Simulation summary

Task: estimate the r²SCAN result for Zr2PdH2 (zirconium palladium hydride) in No. 139.
Answer: EFG V_zz (Zr) -1.46 ×10²¹ V/m², Zr quadrupolar asymmetry parameter η_Q 0.00, Zr quadrupolar coupling constant C_Q (absolute value) 6.22 MHz, highest pure quadrupole resonance frequency of zirconium 1.87 MHz, EFG V_zz (Pd) -4.49 ×10²¹ V/m² and Pd quadrupolar asymmetry parameter η_Q 0.00

Task: estimate the r²SCAN+rVV10 result for K2TaBr6 (potassium tantalum bromide) in No. 14.
Answer: EFG V_zz (K) 0.55 ×10²¹ V/m², K quadrupolar asymmetry parameter η_Q 0.62, K quadrupolar coupling constant C_Q (absolute value) 0.802 MHz, highest pure quadrupole resonance frequency of potassium 0.426 MHz, EFG V_zz (Ta) 22.6 ×10²¹ V/m² and Ta quadrupolar asymmetry parameter η_Q 0.82

Task: estimate the r²SCAN+rVV10 result for La2BeSb4 (lanthanum beryllium antimonide) in No. 115.
Answer: EFG V_zz (La) -4.72 ×10²¹ V/m², La quadrupolar asymmetry parameter η_Q 0.47, La quadrupolar coupling constant C_Q (absolute value) 23.5 MHz, highest pure quadrupole resonance frequency of lanthanum 4.92 MHz, EFG V_zz (Be) 0.12 ×10²¹ V/m² and Be quadrupolar asymmetry parameter η_Q 0.00

Task: estimate the r²SCAN+rVV10 result for Y2SeBr2 in No. 166.
Answer: EFG V_zz (Y) 0.05 ×10²¹ V/m², Y quadrupolar asymmetry parameter η_Q 0.00, EFG V_zz (Se) 0.58 ×10²¹ V/m², Se quadrupolar asymmetry parameter η_Q 0.00, EFG V_zz (Br) -0.72 ×10²¹ V/m² and Br quadrupolar asymmetry parameter η_Q 0.00

Q: What does r²SCAN+rVV10 give for Rb2Ac2PaS6 in C2/m?
A: The EFG V_zz (Rb) is -3.62 ×10²¹ V/m², the Rb quadrupolar asymmetry parameter η_Q is 0.16, the Rb quadrupolar coupling constant C_Q (absolute value) is 11.7 MHz, the highest pure quadrupole resonance frequency of rubidium is 5.86 MHz, the EFG V_zz (Ac) is 20.1 ×10²¹ V/m² and the Ac quadrupolar asymmetry parameter η_Q is 0.07.

Q: What does r²SCAN+rVV10 give for C13H13BrN2O3 in No. 2?
A: The EFG V_zz (Br) is 73.3 ×10²¹ V/m², the Br quadrupolar asymmetry parameter η_Q is 0.12, the Br quadrupolar coupling constant C_Q (absolute value) is 548 MHz and the highest pure quadrupole resonance frequency of bromine is 274 MHz.

Task: estimate the r²SCAN result for Zr6Rh5Zn intermetallic in No. 71.
Answer: EFG V_zz (Zn) -1.92 ×10²¹ V/m², Zn quadrupolar asymmetry parameter η_Q 0.51, Zn quadrupolar coupling constant C_Q (absolute value) 5.65 MHz and highest pure quadrupole resonance frequency of zinc 1.62 MHz

Q: What does r²SCAN give for NiPtSn intermetallic in No. 11?
A: The EFG V_zz (Ni) is 1.13 ×10²¹ V/m², the Ni quadrupolar asymmetry parameter η_Q is 0.14, the Ni quadrupolar coupling constant C_Q (absolute value) is 4.42 MHz, the highest pure quadrupole resonance frequency of nickel is 2.22 MHz, the EFG V_zz (Sn) is -7.25 ×10²¹ V/m² and the Sn quadrupolar asymmetry parameter η_Q is 0.40.

Task: estimate the r²SCAN result for K3PtHS2O6Cl2 in No. 36.
Answer: EFG V_zz (H) 0.56 ×10²¹ V/m², H quadrupolar asymmetry parameter η_Q 0.92, H quadrupolar coupling constant C_Q (absolute value) 0.039 MHz, highest pure quadrupole resonance frequency of hydrogen 0.038 MHz, EFG V_zz (S) -7.57 ×10²¹ V/m² and S quadrupolar asymmetry parameter η_Q 0.49

Q: What does r²SCAN give for Sn3As2P in No. 139?
A: The EFG V_zz (As) is -0.23 ×10²¹ V/m², the As quadrupolar asymmetry parameter η_Q is 0.00, the As quadrupolar coupling constant C_Q (absolute value) is 1.73 MHz, the highest pure quadrupole resonance frequency of arsenic is 0.866 MHz, the EFG V_zz (P) is 0.46 ×10²¹ V/m² and the P quadrupolar asymmetry parameter η_Q is 0.00.

Q: What does r²SCAN give for C15 TiCr2?
A: The EFG V_zz (Ti) is 0.00 ×10²¹ V/m², the EFG V_zz (Cr) is -0.61 ×10²¹ V/m², the Cr quadrupolar asymmetry parameter η_Q is 0.00, the Cr quadrupolar coupling constant C_Q (absolute value) is 2.22 MHz and the highest pure quadrupole resonance frequency of chromium is 1.11 MHz.

Q: What does r²SCAN give for PbPa2MoO8 (lead protactinium molybdenum oxide) in No. 65?
A: The EFG V_zz (Pb) is 20.0 ×10²¹ V/m², the Pb quadrupolar asymmetry parameter η_Q is 0.77, the EFG V_zz (Mo) is 1.99 ×10²¹ V/m², the Mo quadrupolar asymmetry parameter η_Q is 0.91, the Mo quadrupolar coupling constant C_Q (absolute value) is 1.06 MHz and the highest pure quadrupole resonance frequency of molybdenum is 0.284 MHz.

Q: What does r²SCAN give for Li4PtRuO6 (lithium platinum ruthenium oxide) in No. 5?
A: The EFG V_zz (Ru) is 21.2 ×10²¹ V/m², the Ru quadrupolar asymmetry parameter η_Q is 0.17, the Ru quadrupolar coupling constant C_Q (absolute value) is 236 MHz and the highest pure quadrupole resonance frequency of ruthenium is 70.3 MHz.

Q: What does r²SCAN+rVV10 give for Fr6RaCl8 (francium radium chloride) in No. 225?
A: The EFG V_zz (Fr) is 7.03 ×10²¹ V/m², the Fr quadrupolar asymmetry parameter η_Q is 0.82 and the EFG V_zz (Ra) is 0.00 ×10²¹ V/m².

Q: What does r²SCAN give for Hf2BiSb (hafnium bismuth antimonide) in No. 99?
A: The EFG V_zz (Bi) is 22.2 ×10²¹ V/m², the Bi quadrupolar asymmetry parameter η_Q is 0.00, the Bi quadrupolar coupling constant C_Q (absolute value) is 227 MHz, the highest pure quadrupole resonance frequency of bismuth is 37.8 MHz, the EFG V_zz (Sb) is 6.55 ×10²¹ V/m² and the Sb quadrupolar asymmetry parameter η_Q is 0.00.

Q: What does r²SCAN give for CsCdHfF7 in Cmcm?
A: The EFG V_zz (Hf) is 5.04 ×10²¹ V/m², the Hf quadrupolar asymmetry parameter η_Q is 0.38, the Hf quadrupolar coupling constant C_Q (absolute value) is 411 MHz and the highest pure quadrupole resonance frequency of hafnium is 86.7 MHz.

Q: What does r²SCAN+rVV10 give for Rb2TlAgCl4 (rubidium thallium silver chloride) in No. 63?
A: The EFG V_zz (Ag) is 2.17 ×10²¹ V/m² and the Ag quadrupolar asymmetry parameter η_Q is 0.37.

Task: estimate the r²SCAN+U result for Fr2NaFeF6 in Fm-3m.
Answer: EFG V_zz (Fr) 0.00 ×10²¹ V/m², EFG V_zz (Na) 0.00 ×10²¹ V/m², EFG V_zz (Fe) 0.00 ×10²¹ V/m², EFG V_zz (F) 7.30 ×10²¹ V/m² and F quadrupolar asymmetry parameter η_Q 0.00

Q: What does r²SCAN+U+rVV10 give for CsCuMnCl5 (cesium copper manganese chloride) in No. 15?
A: The EFG V_zz (Cs) is 5.22 ×10²¹ V/m², the Cs quadrupolar asymmetry parameter η_Q is 0.22, the Cs quadrupolar coupling constant C_Q (absolute value) is 0.433 MHz, the highest pure quadrupole resonance frequency of cesium is 0.092 MHz, the EFG V_zz (Cu) is -15.1 ×10²¹ V/m² and the Cu quadrupolar asymmetry parameter η_Q is 0.01.

Q: What does r²SCAN give for VFe4Ni15 intermetallic in No. 123?
A: The EFG V_zz (V) is 0.61 ×10²¹ V/m², the V quadrupolar asymmetry parameter η_Q is 0.00, the V quadrupolar coupling constant C_Q (absolute value) is 0.768 MHz and the highest pure quadrupole resonance frequency of vanadium is 0.165 MHz.

Q: What does r²SCAN give for La5CuAg4 intermetallic in No. 123?
A: The EFG V_zz (Cu) is 0.38 ×10²¹ V/m², the Cu quadrupolar asymmetry parameter η_Q is 0.00, the Cu quadrupolar coupling constant C_Q (absolute value) is 2.00 MHz and the highest pure quadrupole resonance frequency of copper is 1.00 MHz.

Task: estimate the r²SCAN+rVV10 result for Cs4Cu6S5 in P31m.
Answer: EFG V_zz (Cu) -9.40 ×10²¹ V/m², Cu quadrupolar asymmetry parameter η_Q 0.02, Cu quadrupolar coupling constant C_Q (absolute value) 50.0 MHz and highest pure quadrupole resonance frequency of copper 25.0 MHz

Task: estimate the r²SCAN result for CrU2Se6 (chromium uranium selenide) in No. 14.
Answer: EFG V_zz (Cr) 2.06 ×10²¹ V/m², Cr quadrupolar asymmetry parameter η_Q 0.28, Cr quadrupolar coupling constant C_Q (absolute value) 7.48 MHz and highest pure quadrupole resonance frequency of chromium 3.79 MHz

Task: estimate the r²SCAN result for Pt2ZnAl3 intermetallic in No. 26.
Answer: EFG V_zz (Zn) -3.39 ×10²¹ V/m², Zn quadrupolar asymmetry parameter η_Q 0.62, Zn quadrupolar coupling constant C_Q (absolute value) 9.99 MHz and highest pure quadrupole resonance frequency of zinc 2.81 MHz

Task: estimate the r²SCAN result for Sc4Mg3Zr intermetallic in No. 123.
Answer: EFG V_zz (Zr) 2.99 ×10²¹ V/m², Zr quadrupolar asymmetry parameter η_Q 0.00, Zr quadrupolar coupling constant C_Q (absolute value) 12.7 MHz and highest pure quadrupole resonance frequency of zirconium 3.82 MHz

Q: What does r²SCAN+U give for Mn2Si2O7 in No. 12?
A: The EFG V_zz (Mn) is 1.60 ×10²¹ V/m², the Mn quadrupolar asymmetry parameter η_Q is 0.20, the Mn quadrupolar coupling constant C_Q (absolute value) is 12.8 MHz, the highest pure quadrupole resonance frequency of manganese is 3.80 MHz, the EFG V_zz (Si) is 2.12 ×10²¹ V/m² and the Si quadrupolar asymmetry parameter η_Q is 0.16.

Q: What does r²SCAN+rVV10 give for C8H24O4P2S in P42/nmc?
A: The EFG V_zz (P) is 0.37 ×10²¹ V/m², the P quadrupolar asymmetry parameter η_Q is 0.48, the EFG V_zz (O) is 13.5 ×10²¹ V/m², the O quadrupolar asymmetry parameter η_Q is 0.01, the O quadrupolar coupling constant C_Q (absolute value) is 8.37 MHz and the highest pure quadrupole resonance frequency of oxygen is 2.51 MHz.

Q: What does r²SCAN give for Hf2AlSn3 intermetallic in No. 38?
A: The EFG V_zz (Al) is -1.60 ×10²¹ V/m², the Al quadrupolar asymmetry parameter η_Q is 0.09, the Al quadrupolar coupling constant C_Q (absolute value) is 5.67 MHz and the highest pure quadrupole resonance frequency of aluminum is 1.70 MHz.

Q: What does r²SCAN give for V5Mo6Al intermetallic in No. 65?
A: The EFG V_zz (Al) is 0.65 ×10²¹ V/m², the Al quadrupolar asymmetry parameter η_Q is 0.37, the Al quadrupolar coupling constant C_Q (absolute value) is 2.31 MHz and the highest pure quadrupole resonance frequency of aluminum is 0.677 MHz.

Task: estimate the r²SCAN result for La2Ag2Ga3 intermetallic in No. 12.
Answer: EFG V_zz (La) 3.30 ×10²¹ V/m², La quadrupolar asymmetry parameter η_Q 0.26, La quadrupolar coupling constant C_Q (absolute value) 16.4 MHz, highest pure quadrupole resonance frequency of lanthanum 3.50 MHz, EFG V_zz (Ag) -3.49 ×10²¹ V/m² and Ag quadrupolar asymmetry parameter η_Q 0.19

Task: estimate the r²SCAN+rVV10 result for C5H8N4O in No. 14.
Answer: EFG V_zz (O) -11.9 ×10²¹ V/m², O quadrupolar asymmetry parameter η_Q 0.94, O quadrupolar coupling constant C_Q (absolute value) 7.39 MHz and highest pure quadrupole resonance frequency of oxygen 1.97 MHz

Task: estimate the r²SCAN+U result for LaMn2CmO6 in No. 26.
Answer: EFG V_zz (La) -10.3 ×10²¹ V/m², La quadrupolar asymmetry parameter η_Q 0.99, La quadrupolar coupling constant C_Q (absolute value) 51.2 MHz, highest pure quadrupole resonance frequency of lanthanum 9.81 MHz, EFG V_zz (Mn) -0.75 ×10²¹ V/m² and Mn quadrupolar asymmetry parameter η_Q 0.27